DFT results

## anatase (titania), complex of a nitrogen-on-oxygen substitution and an yttrium-on-titanium substitution, charge-state-specific ground-state geometry
r2SCAN results
remark: the pair may not be bound; not checked against measurements
lowest eigenvalue of the elastic dipole tensor in charge state -2, with the Fermi level at the VBM (positive for lattice expansion): 19.2 eV
P_2 (principal elastic dipole components ordered P_1 ≤ P_2 ≤ P_3, positive = expansive), q = -2, E_F = E_VBM: 25.3 eV
most positive principal value of the elastic dipole tensor for charge state -2, Fermi level pinned at the VBM (positive for an expansive defect): 28.3 eV

## 4H-silicon carbide in P6_3mc, No. 186, complex of an aluminum-on-silicon substitution and a beryllium-on-silicon substitution, charge-state-specific ground-state geometry
r2SCAN results
remark: the spin is unsure; not checked against measurements
lowest principal elastic dipole moment at charge 0 (positive sign: defect expands the lattice): -2.3 eV
P_2 (q = 0), elastic dipole tensor eigenvalue with P_1 ≤ P_2 ≤ P_3 (positive for expansion): 4.8 eV
elastic dipole tensor, max. principal value (q = 0, > 0 for expansion): 7.9 eV

## theta-Al2O3 in C2/m, Hf on Al's site next to Si on Al's site, in its lowest form at each charge
r2SCAN results
remark: not checked against measurements
lowest principal elastic dipole moment at charge 0 (positive sign: defect expands the lattice): 8.9 eV
P_2 (q = 0), elastic dipole tensor eigenvalue with P_1 ≤ P_2 ≤ P_3 (positive for expansion): 16.0 eV
elastic dipole tensor, max. principal value (q = 0, > 0 for expansion): 29.5 eV

## zinc-blende ZnS, arsenic interstitial, minimum-energy geometry along the jump path
HSE06 results
remark: a rival form or path lies close; not checked against measurements
lowest eigenvalue of the elastic dipole tensor in charge state -1, with the Fermi level at the VBM (positive for lattice expansion): 12.4 eV
P_2 (principal elastic dipole components ordered P_1 ≤ P_2 ≤ P_3, positive = expansive), q = -1, E_F = E_VBM: 14.0 eV
most positive principal value of the elastic dipole tensor for charge state -1, Fermi level pinned at the VBM (positive for an expansive defect): 17.6 eV

## bixbyite indium(III) oxide in Ia-3, No. 206, complex of a magnesium-on-indium substitution and a missing indium atom, charge-state-specific ground-state geometry
DD-r²SCAN results
remark: the pair may not be bound; the supercell may bias an open shell's anisotropy; not checked against measurements
lowest eigenvalue of the elastic dipole tensor in charge state -3, with the Fermi level at the VBM (positive for lattice expansion): 3.4 eV
P_2 (principal elastic dipole components ordered P_1 ≤ P_2 ≤ P_3, positive = expansive), q = -3, E_F = E_VBM: 4.2 eV
most positive principal value of the elastic dipole tensor for charge state -3, Fermi level pinned at the VBM (positive for an expansive defect): 9.6 eV

## hafnon (hafnium orthosilicate), complex of a boron-on-silicon substitution and a fluorine-on-oxygen substitution, charge-state-specific ground-state geometry
HSEsol results
remark: not checked against measurements
lowest principal elastic dipole moment at charge 0 (positive sign: defect expands the lattice): -11.4 eV
P_2 (q = 0), elastic dipole tensor eigenvalue with P_1 ≤ P_2 ≤ P_3 (positive for expansion): -8.3 eV
elastic dipole tensor, max. principal value (q = 0, > 0 for expansion): -0.3 eV

## monoclinic hafnia in P2_1/c, No. 14, complex of a silicon-on-hafnium substitution and a tin-on-hafnium substitution, charge-state-specific ground-state geometry
r2SCAN results
remark: not checked against measurements
lowest principal elastic dipole moment at charge 0 (positive sign: defect expands the lattice): -8.5 eV
P_2 (q = 0), elastic dipole tensor eigenvalue with P_1 ≤ P_2 ≤ P_3 (positive for expansion): 0.0 eV
elastic dipole tensor, max. principal value (q = 0, > 0 for expansion): 12.8 eV

## rutile SnO2 in P42/mnm, interstitial N, in the lowest form on its migration path
PBEsol results
remark: a rival form or path lies close; the supercell may bias an open shell's anisotropy; not checked against measurements
lowest eigenvalue of the elastic dipole tensor in charge state +1, with the Fermi level at the VBM (positive for lattice expansion): -1.9 eV
P_2 (principal elastic dipole components ordered P_1 ≤ P_2 ≤ P_3, positive = expansive), q = +1, E_F = E_VBM: 13.6 eV
most positive principal value of the elastic dipole tensor for charge state +1, Fermi level pinned at the VBM (positive for an expansive defect): 22.2 eV

## wurtzite gallium(III) nitride in P6_3mc, No. 186, complex of a boron-on-gallium substitution and a beryllium-on-gallium substitution, charge-state-specific ground-state geometry
HSE06 results
remark: the pair may not be bound; not checked against measurements
lowest eigenvalue of the elastic dipole tensor in charge state -1, with the Fermi level at the VBM (positive for lattice expansion): -26.9 eV
P_2 (principal elastic dipole components ordered P_1 ≤ P_2 ≤ P_3, positive = expansive), q = -1, E_F = E_VBM: -25.8 eV
most positive principal value of the elastic dipole tensor for charge state -1, Fermi level pinned at the VBM (positive for an expansive defect): -22.0 eV

## α-quartz SiO2 in P3221, C on Si's site next to Hf on Si's site, in its lowest form at each charge
DD-r²SCAN results
remark: not checked against measurements
lowest principal elastic dipole moment at charge 0 (positive sign: defect expands the lattice): -7.2 eV
P_2 (q = 0), elastic dipole tensor eigenvalue with P_1 ≤ P_2 ≤ P_3 (positive for expansion): -1.9 eV
elastic dipole tensor, max. principal value (q = 0, > 0 for expansion): 6.4 eV

## ordered Hf0.5Zr0.5O2 in Pc, No. 7, complex of a tantalum-on-hafnium substitution and an yttrium-on-zirconium substitution, ordered alloy, lowest-energy configuration for each charge state
DD-r²SCAN results
remark: not checked against measurements
lowest principal elastic dipole moment at charge 0 (positive sign: defect expands the lattice): 2.1 eV
P_2 (q = 0), elastic dipole tensor eigenvalue with P_1 ≤ P_2 ≤ P_3 (positive for expansion): 3.2 eV
elastic dipole tensor, max. principal value (q = 0, > 0 for expansion): 7.3 eV

## wurtzite aluminum nitride, complex of a sulfur-on-nitrogen substitution and a zirconium-on-aluminum substitution, charge-state-specific ground-state geometry
DD-r²SCAN results
remark: not checked against measurements
lowest eigenvalue of the elastic dipole tensor in charge state +1, with the Fermi level at the VBM (positive for lattice expansion): 27.7 eV
P_2 (principal elastic dipole components ordered P_1 ≤ P_2 ≤ P_3, positive = expansive), q = +1, E_F = E_VBM: 29.8 eV
most positive principal value of the elastic dipole tensor for charge state +1, Fermi level pinned at the VBM (positive for an expansive defect): 31.4 eV

## cubic BAs in F-43m, interstitial Ta, in the lowest form on its migration path
r2SCAN results
remark: a rival form or path lies close; not checked against measurements
lowest principal elastic dipole moment at charge 0 (positive sign: defect expands the lattice): 12.9 eV
P_2 (q = 0), elastic dipole tensor eigenvalue with P_1 ≤ P_2 ≤ P_3 (positive for expansion): 12.9 eV
elastic dipole tensor, max. principal value (q = 0, > 0 for expansion): 36.3 eV

## cubic indium(III) phosphide in F-43m, No. 216, indium on the phosphorus site, charge-state-specific ground-state geometry
HSE06 results
lowest eigenvalue of the elastic dipole tensor in charge state -1, with the Fermi level at the VBM (positive for lattice expansion): 4.6 eV
P_2 (principal elastic dipole components ordered P_1 ≤ P_2 ≤ P_3, positive = expansive), q = -1, E_F = E_VBM: 10.6 eV
most positive principal value of the elastic dipole tensor for charge state -1, Fermi level pinned at the VBM (positive for an expansive defect): 10.6 eV

## zinc-blende gallium(III) arsenide, molybdenum-on-gallium substitution, charge-state-specific ground-state geometry
r2SCAN results
remark: the spin is unsure
lowest principal elastic dipole moment at charge 0 (positive sign: defect expands the lattice): 1.0 eV
P_2 (q = 0), elastic dipole tensor eigenvalue with P_1 ≤ P_2 ≤ P_3 (positive for expansion): 1.0 eV
elastic dipole tensor, max. principal value (q = 0, > 0 for expansion): 2.2 eV

## cubic yttria in Ia-3, No. 206, antimony interstitial, minimum-energy geometry along the jump path
PBEsol results
remark: a rival form or path lies close; not checked against measurements
lowest eigenvalue of the elastic dipole tensor in charge state -1, with the Fermi level at the VBM (positive for lattice expansion): 12.7 eV
P_2 (principal elastic dipole components ordered P_1 ≤ P_2 ≤ P_3, positive = expansive), q = -1, E_F = E_VBM: 29.4 eV
most positive principal value of the elastic dipole tensor for charge state -1, Fermi level pinned at the VBM (positive for an expansive defect): 33.7 eV

## diamond cubic silicon, complex of substitutional boron and substitutional platinum, charge-state-specific ground-state geometry
DD-r²SCAN results
lowest eigenvalue of the elastic dipole tensor in charge state +1, with the Fermi level at the VBM (positive for lattice expansion): -11.8 eV
P_2 (principal elastic dipole components ordered P_1 ≤ P_2 ≤ P_3, positive = expansive), q = +1, E_F = E_VBM: -11.8 eV
most positive principal value of the elastic dipole tensor for charge state +1, Fermi level pinned at the VBM (positive for an expansive defect): -11.5 eV

## zinc-blende CdTe in F-43m, Na on Cd's site next to interstitial H, in its lowest form at each charge
DD-r²SCAN results
remark: not checked against measurements
lowest principal elastic dipole moment at charge 0 (positive sign: defect expands the lattice): -0.4 eV
P_2 (q = 0), elastic dipole tensor eigenvalue with P_1 ≤ P_2 ≤ P_3 (positive for expansion): 3.5 eV
elastic dipole tensor, max. principal value (q = 0, > 0 for expansion): 3.5 eV

## cubic diamond (carbon), molybdenum interstitial, minimum-energy geometry along the jump path
r2SCAN results
remark: this method missed its lab check
lowest principal elastic dipole moment at charge 0 (positive sign: defect expands the lattice): 39.1 eV
P_2 (q = 0), elastic dipole tensor eigenvalue with P_1 ≤ P_2 ≤ P_3 (positive for expansion): 56.2 eV
elastic dipole tensor, max. principal value (q = 0, > 0 for expansion): 100.5 eV

## c-boron nitride, complex of a sulfur-on-nitrogen substitution and a silicon-on-boron substitution, charge-state-specific ground-state geometry
HSE06 results
remark: not checked against measurements
lowest principal elastic dipole moment at charge 0 (positive sign: defect expands the lattice): 30.5 eV
P_2 (q = 0), elastic dipole tensor eigenvalue with P_1 ≤ P_2 ≤ P_3 (positive for expansion): 47.7 eV
elastic dipole tensor, max. principal value (q = 0, > 0 for expansion): 64.4 eV

## zinc telluride (ZnTe) in F-43m, No. 216, complex of a missing zinc atom and a missing zinc atom, charge-state-specific ground-state geometry
r2SCAN results
remark: the pair may not be bound; not checked against measurements
lowest eigenvalue of the elastic dipole tensor in charge state -4, with the Fermi level at the VBM (positive for lattice expansion): -8.9 eV
P_2 (principal elastic dipole components ordered P_1 ≤ P_2 ≤ P_3, positive = expansive), q = -4, E_F = E_VBM: -7.9 eV
most positive principal value of the elastic dipole tensor for charge state -4, Fermi level pinned at the VBM (positive for an expansive defect): -7.7 eV

## rhombohedral perovskite LAO, vanadium-on-aluminum substitution, charge-state-specific ground-state geometry
HSE06 results
remark: rough, as the host's stress is far from linear; not checked against measurements
lowest eigenvalue of the elastic dipole tensor in charge state +2, with the Fermi level at the VBM (positive for lattice expansion): 2.7 eV
P_2 (principal elastic dipole components ordered P_1 ≤ P_2 ≤ P_3, positive = expansive), q = +2, E_F = E_VBM: 2.7 eV
most positive principal value of the elastic dipole tensor for charge state +2, Fermi level pinned at the VBM (positive for an expansive defect): 3.0 eV

## calcium fluoride (CaF2) in Fm-3m, No. 225, complex of a missing fluorine atom and a missing fluorine atom, charge-state-specific ground-state geometry
DD-r²SCAN results
remark: the supercell may bias an open shell's anisotropy; not checked against measurements
lowest eigenvalue of the elastic dipole tensor in charge state +1, with the Fermi level at the VBM (positive for lattice expansion): 1.0 eV
P_2 (principal elastic dipole components ordered P_1 ≤ P_2 ≤ P_3, positive = expansive), q = +1, E_F = E_VBM: 1.0 eV
most positive principal value of the elastic dipole tensor for charge state +1, Fermi level pinned at the VBM (positive for an expansive defect): 1.6 eV

## C-type scandia, complex of a magnesium-on-scandium substitution and a hydrogen interstitial, charge-state-specific ground-state geometry
r2SCAN results
remark: not checked against measurements
lowest principal elastic dipole moment at charge 0 (positive sign: defect expands the lattice): -2.9 eV
P_2 (q = 0), elastic dipole tensor eigenvalue with P_1 ≤ P_2 ≤ P_3 (positive for expansion): 0.3 eV
elastic dipole tensor, max. principal value (q = 0, > 0 for expansion): 2.2 eV

## monoclinic zirconium dioxide in P2_1/c, No. 14, complex of a carbon-on-oxygen substitution and a magnesium-on-zirconium substitution, charge-state-specific ground-state geometry
r2SCAN results
remark: not checked against measurements
lowest eigenvalue of the elastic dipole tensor in charge state +4, with the Fermi level at the VBM (positive for lattice expansion): 4.6 eV
P_2 (principal elastic dipole components ordered P_1 ≤ P_2 ≤ P_3, positive = expansive), q = +4, E_F = E_VBM: 13.5 eV
most positive principal value of the elastic dipole tensor for charge state +4, Fermi level pinned at the VBM (positive for an expansive defect): 23.3 eV

## diamond-cubic Ge in Fd-3m, Pd on Ge's site, in its lowest form at each charge
HSE06 results
lowest eigenvalue of the elastic dipole tensor in charge state +1, with the Fermi level at the VBM (positive for lattice expansion): -3.5 eV
P_2 (principal elastic dipole components ordered P_1 ≤ P_2 ≤ P_3, positive = expansive), q = +1, E_F = E_VBM: -2.4 eV
most positive principal value of the elastic dipole tensor for charge state +1, Fermi level pinned at the VBM (positive for an expansive defect): 5.2 eV

## β-Ga2O3 in C2/m, Ca on Ga's site next to Mg on Ga's site, in its lowest form at each charge
DD-r²SCAN results
remark: the pair may not be bound; the supercell may bias an open shell's anisotropy; not checked against measurements
lowest eigenvalue of the elastic dipole tensor in charge state -1, with the Fermi level at the VBM (positive for lattice expansion): 17.5 eV
P_2 (principal elastic dipole components ordered P_1 ≤ P_2 ≤ P_3, positive = expansive), q = -1, E_F = E_VBM: 20.0 eV
most positive principal value of the elastic dipole tensor for charge state -1, Fermi level pinned at the VBM (positive for an expansive defect): 25.0 eV

## wurtzite zinc(II) oxide in P6_3mc, No. 186, complex of a lithium-on-zinc substitution and a sulfur-on-oxygen substitution, charge-state-specific ground-state geometry
DD-r²SCAN results
remark: not checked against measurements
lowest eigenvalue of the elastic dipole tensor in charge state +1, with the Fermi level at the VBM (positive for lattice expansion): 3.5 eV
P_2 (principal elastic dipole components ordered P_1 ≤ P_2 ≤ P_3, positive = expansive), q = +1, E_F = E_VBM: 12.3 eV
most positive principal value of the elastic dipole tensor for charge state +1, Fermi level pinned at the VBM (positive for an expansive defect): 16.3 eV

## disilicon dinitride oxide (Si2N2O) in Cmc2_1, No. 36, gold interstitial, minimum-energy geometry along the jump path
HSE06 results
remark: not checked against measurements
lowest eigenvalue of the elastic dipole tensor in charge state +1, with the Fermi level at the VBM (positive for lattice expansion): 0.1 eV
P_2 (principal elastic dipole components ordered P_1 ≤ P_2 ≤ P_3, positive = expansive), q = +1, E_F = E_VBM: 0.8 eV
most positive principal value of the elastic dipole tensor for charge state +1, Fermi level pinned at the VBM (positive for an expansive defect): 2.2 eV

## copper(I) oxide (Cu2O) in Pn-3m, No. 224, complex of a missing oxygen atom and a hydrogen interstitial, charge-state-specific ground-state geometry
HSE06 results
remark: not checked against measurements
lowest eigenvalue of the elastic dipole tensor in charge state -1, with the Fermi level at the VBM (positive for lattice expansion): -12.2 eV
P_2 (principal elastic dipole components ordered P_1 ≤ P_2 ≤ P_3, positive = expansive), q = -1, E_F = E_VBM: -10.6 eV
most positive principal value of the elastic dipole tensor for charge state -1, Fermi level pinned at the VBM (positive for an expansive defect): -10.0 eV

## CuAu-I ordered In0.5Ga0.5As, complex of a carbon-on-arsenic substitution and a tin-on-indium substitution, ordered alloy, lowest-energy configuration for each charge state
DD-r²SCAN results
remark: not checked against measurements
lowest principal elastic dipole moment at charge 0 (positive sign: defect expands the lattice): -12.7 eV
P_2 (q = 0), elastic dipole tensor eigenvalue with P_1 ≤ P_2 ≤ P_3 (positive for expansion): -12.6 eV
elastic dipole tensor, max. principal value (q = 0, > 0 for expansion): -10.6 eV